Simulation summary

Compound & Space group & System & Method & Remark & Result & lab value \\
\hline
BN & Fmm2, No. 42 & ε$_{biax}$ = +2.4% in the (010) plane, all other strains zero & r²SCAN+rVV10 & - & calculated band gap 3.72 eV & unstrained BN (phase not stated): band gap = 6.4 eV (300 K, indirect) \\
Ni3Au3Sn2 & R-3m & +0.75% biaxial strain in the (11-20) plane & DFT (PBEsol) & - & volume 15.9 Å³/atom & - \\
Al$_5$GaP$_3$Sb$_3$ & Cm, No. 8 & - & PET-OMat-S (machine-learned potential) & - & lowest optical phonon at the zone centre (negative if imaginary) 36.86 cm⁻¹ & - \\
Ge$_2$N$_4$Si & Cc, No. 9 & uniaxial strain ε = -3% along [010] & DFT (r2SCAN) & - & volume 10.5 Å³/atom & - \\
WTiSe2Te2 & P-6m2 & - & PBE+D3(BJ) & - & formation energy -0.50 eV/atom & - \\
Cl$_6$CsKTe & F$\bar{4}$3m, No. 216 & - & hybrid DFT (HSE06) & - & calculated band gap 3.51 eV & - \\
AlSb & - & -3% isotropic strain within the (001) plane & DFT (PBE) & - & hole mass (harmonic mean over directions) 0.174 m_e; energy relative to the unstrained cell 14.45 meV/atom; mean in-plane stress, positive in tension -2.639 GPa & unstrained AlSb (F-43m): hole mass = 0.4 m_e \\
Bi2TiAlO6 & Fm-3m & - & DFT-LDA & doubtful & density of states within about 0.2 eV of the Fermi level 0.309 states/eV per atom & - \\
La2NiAl8 & P4/mmm & - & DFT (PBE) & - & lattice constant a 4.368 Å; lattice constant c 11.52 Å; density 4.174 g/cm³; mean distance to the nearest neighbour 2.831 Å; shortest distance from Al to its first shell of neighbours 2.550 Å; longest distance from Al to its first shell of neighbours 3.214 Å & - \\
BiS$_3$Sb & R3m, No. 160 & uniaxial strain ε = -3% along [1$\bar{1}$00] & vdW-DF-cx & - & energy relative to the unstrained cell 5.128 meV/atom; uniaxial stress, positive in tension -2.117 GPa & - \\
MgO$_2$Zn & R$\bar{3}$m, No. 166 & -1% isotropic strain within the (0001) plane & DFT-LDA & - & calculated band gap 2.91 eV & Mg0.5Zn0.5O (alloy): band gap = 4.5 eV (film, metastable solid solution) \\
AlGa$_3$In$_2$N$_6$ & Pm, No. 6 & +1.5% isotropic strain within the (001) plane & HSE06@PBE & - & calculated smallest direct gap 1.552 eV & - \\
GeHf$_2$O$_6$ & C2, No. 5 & ε$_{biax}$ = +3.6% in the (100) plane, all other strains zero & DFT (PBE) & - & mean in-plane stress, positive in tension 2.808 GPa & - \\
As$_3$GaInY & C2/m, No. 12 & - & DFT (PBE) & - & density of states within about 0.4 eV of the Fermi level 0.440 states/eV per atom & - \\
AlO$_6$Sr$_2$Ta & P4/mmm, No. 123 & +1.5% isotropic strain within the (110) plane & rev-vdW-DF2 & doubtful & hole mass (harmonic mean over directions) 1.271 m_e & - \\
PbAl2HfO6 & R32 & - & SevenNet-0 (machine-learned potential) & - & formation energy -2.58 eV/atom & - \\